Calculated properties

V_As near the interface of Al2O3 with cation-terminated In0.5Ga0.5As(001) (1.9 Å into the In0.5Ga0.5As from interface 2, the lower cation-terminated (001) face of In0.5Ga0.5As against Al2O3, at a site bonded to 2 Ga + 2 In) was studied in HSE06 hybrid DFT (remark: one site in one model; one charge is only metastable; includes a wider rearrangement of the stack; this method missed its lab check; includes rebonding), where its vertical CTL from q = -2 to q = -1 with respect to the In0.5Ga0.5As VBM equals 0.56 eV, its Franck-Condon relaxation energy in charge state -1 after the vertical transition from -2 equals 1.12 eV and its mass-weighted structural difference between the equilibrium geometries in charge states -1 and -2 equals 27.2 amu^½ Å.
Within CCSD(T)//ωB97X-D3(BJ), the gas-phase dissociative ionization e⁻ + GeMe2 → GeMe + CH3⁺ + 2 e⁻ (remark: not checked against measurements; a structure keeps a stray imaginary mode) is found to have a thermochemical reaction threshold ΔE(0 K) of 12.54 eV.
W_3 cluster on β-Si3N4(10-10) with 4.5 NH2 and 4.5 NH groups per nm² (unreacted with the surface) was studied in r2SCAN+rVV10 (remark: this method missed its lab check; may include a change of the surface itself; rests on an intact structure that is metastable against reacting with the surface; the flat form isn't level), where its energy of the heaped or upright form less the flat-lying form equals -0.58 eV.
A Cl atom (bonded to 3 Ir of the surface; one of 2 alike) of reacted PCl3 (split into ClP (on Ir) and 2 × Cl (on Ir)) on bare Ir(111) (coverage 0.98 per nm²) was studied in PBEsol ΔSCF on r2SCAN+rVV10 geometries (remark: its lab check passed, but had no case like this; other products may be lower), where its Cl 2p3/2 core-electron binding energy (CEBE) from EF on a scale anchored to one measured line equals 198.77 eV.
the second transition state in the aqueous cleavage of the Si-N bond of SiF3-NHSiH3 (a cluster model of silicon nitride) by F⁻ with NH4⁺ (3 further explicit waters, etchant at 1 mol/L, its parts already together, associative path; at this point: Si-O forms) was studied in B3LYP-D4/C-PCM, where its Si–N(leaving group) distance equals 1.747 Å, its modulus of the imaginary frequency ωi equals 88 cm^-1, its Si-O distance (forming bond) equals 2.518 Å and its angle between the incoming and leaving groups at the reaction center equals 82 deg.
A C atom (bonded to 3 H and C; one of 4 alike) of intact adsorbed Hf(OEt)4 on (101) face of alpha-cristobalite SiO2 carrying 4.9 hydroxyls per square nanometre as single silanols (coverage 0.61 per nm²) was studied in PBEsol ΔSCF on r2SCAN+rVV10 geometries (remark: not checked against measurements; at best metastable, as a reacted form is lower), where its core-level C 1s binding-energy shift (relative to C bonded to 3 H and C in gaseous Hf(OEt)4) equals -0.33 eV.
Within r2SCAN meta-GGA, Si-doped tetragonal Hf0.5Zr0.5O2 (P42/nmc) with 6.25% of the cation sites substituted (clamped to the polar phase's (001) plane at +2% biaxial strain, in its own lowest orientation, one quasi-random Hf15Zr15Si2O64 cell) (remark: not checked against measurements; the tetragonal cell is distorted, and is tetragonal only on average) is found to have a smallest of the three pseudocubic lattice parameters of 5.024 Å, an intermediate edge length of the pseudocubic cell of 5.135 Å and a longest edge of the pseudocubic cell of 5.426 Å.
Within r2SCAN+rVV10, the reaction O-H* + Ru(tmm)(CO)3 → O-Ru(CO)3(tmm·H)* (Ru(tmm)(CO)3 = tricarbonyl(trimethylenemethane)ruthenium) at a full inhibitor layer of acetic acid (bound by AcOH + OH* → C2H3O2* + H2O; 3.4 per nm²), less one molecule per cell, on a-WO3 surface (4.1 OH nm⁻²) representing the native oxide of tungsten (1.46 nm² cell) (remark: not checked against measurements; one patch of a glass that a learned potential made) is found to have a ΔE_rxn (separated reactants → adsorbed products) of -0.81 eV.
Sr-doped polar orthorhombic HfO2 (Pca2₁) with Sr on 3.12% of cation sites and charge-compensating vacancies on 1.56% of O sites (clamped to the polar phase's (001) plane at -2% biaxial strain, in its own lowest orientation, one quasi-random Hf31SrO63 cell) was studied in r2SCAN+rVV10 (remark: not checked against measurements), where its ΔE relative to the polar Pca2_1 film equals -24.3 meV per formula unit.
SnO2 (P42/mnm) with Se on 2.08% of the O sites (1.1×10²¹ cm⁻³) (periodic array of neutral dopants, at the undoped r2SCAN lattice, site symmetry m, no spin-orbit coupling) was studied in r2SCAN meta-GGA (remark: not checked against measurements; another form is close in energy, and other methods may prefer it), where its VBM shift upon doping, with host-core alignment equals -0.085 eV, its band-unfolding weight of the VBM state equals 84 %, its Se-projected weight of the valence-band edge equals 1.8 %, its energy shift of the bottom of the conduction band on doping, with the cores of the host atoms lined up equals 0.124 eV, its conduction-band-edge spectral weight after doping equals 95 % and its CBM weight on Se equals 2.5 %.
The point defect Ta_Sc in monoclinic Al7ScN8 (Cm) (an ordered alloy) was studied in HSE06 hybrid DFT, where its minimum Ta–N interatomic distance in charge state +2 equals 1.92 Å, its Ta displacement from the ideal lattice site, charge state +2 equals 0.01 Å, its minimum Ta–N interatomic distance in charge state +1 equals 1.94 Å, its Ta displacement from the ideal lattice site, charge state +1 equals 0.12 Å, its minimum Ta–N interatomic distance in charge state 0 equals 2.02 Å and its Ta displacement from the ideal lattice site, charge state 0 equals 0.26 Å.
V_O filled by one H in amorphous InGaZnO4 (cooling rate = 3 K/ps) (Fermi level at the conduction band minimum, against ½O2 and ½H2) was studied in HSE06 hybrid DFT (remark: a learned potential made the glass; not checked against measurements; some of its traps are shallow in r2SCAN, and may ionise in a larger cell), where its σ(E_f) over sites, q = -1 equals 0.48 eV.